DFT results

According to PET-OMAD-S (machine-learned potential), Rb<sub>3</sub>HCl<sub>2</sub> in P-3m1 (remark: without LO-TO splitting) has a maximum zone-center phonon frequency (no LO-TO splitting) of 596 cm⁻¹.
According to PBEsol, a (1 1 0)-oriented CuRhTi surface in I4mm (4.4 Å film) has a calculated VBM–CBM gap of 0.00 eV.
According to PBEsol, Mg substituting for Fe in D019 Fe3Sn in P63/mmc (1 in 18) has a density of states N(E) averaged over approximately E<sub>F</sub> ± 0.4 eV of 0.798 states/eV per atom, a near-E<sub>F</sub> spin polarization of -25.46 %, a total spin magnetic moment of the cell of 37.19 Bohr magnetons and a highest spin moment of any atom of 2.304 Bohr magnetons.
At the r²SCAN level, a phosphorus-on-sulfur substitution (P<sub>S</sub>) in CdMgSSe in Pmc2<sub>1</sub> (1 in 8) shows a total spin magnetic moment of the cell of 1 Bohr magnetons and a highest spin moment of any atom of 0.451 Bohr magnetons.
At the mBEEF level, a 2D sheet of As<sub>2</sub>S<sub>2</sub>Se shows an ionization potential (IP) of 6.19 eV.
At the HSE06 level, NiMn<sub>3</sub>Ta<sub>2</sub> in P6<sub>3</sub>/mmc shows a calculated VBM–CBM gap of 0.00 eV.
At the PBEsol+D3 level, the (100) surface of K4OBr2 in I4/mmm (7.7 Å film) shows an EA of 1.20 eV.
At the PBEsol level, InSc<sub>3</sub>C in R-3m (remark: doubtful: the average over energy may be far from the value at the Fermi level itself, and can even change the other way) shows a density of states N(E) averaged over approximately E<sub>F</sub> ± 0.4 eV of 0.325 states/eV per atom.
At the HSE06 level, a (11-20)-oriented InZnMoF<sub>6</sub> surface in P312 (8.2 Å film) shows a calculated VBM–CBM gap of 2.99 eV.
At the HSE06 level, a (1 1 1)-oriented In<sub>2</sub>Pd surface in Fm-3m (18.3 Å film) (remark: doubtful) shows a density of states N(E) averaged over approximately E<sub>F</sub> ± 0.2 eV of 0.357 states/eV per atom.
According to r2SCAN+D3(BJ), a neutral silicon vacancy defect (Vac<sub>Si</sub>) (next to 3 Ir and 1 Si) in Ir<sub>3</sub>Si<sub>7</sub> in Im-3m (40-atom cell, Ir-rich) has a ΔE<sub>f</sub> of 1.60 eV.
According to Stillinger-Weber (force field), Zn<sub>6</sub>Cd<sub>6</sub>S<sub>9</sub>Te<sub>2</sub>Se in P31m has an average volume per atom of 23.9 Å³/atom.